Compound  Space group  Theory  r2SCAN rms vibrational amplitude of Zn per Cartesian direction at 298 K [Å]
ZnIr₂Fe₂Ti₂Si  No. 99  r²SCAN, harmonic  0.062